Simulation summary

We ran HSE06 on Sc₃MnAl₃Si₂ (P-62m, No. 189) (remark: not the ground state) and found that its calculated band gap is 0.00 eV.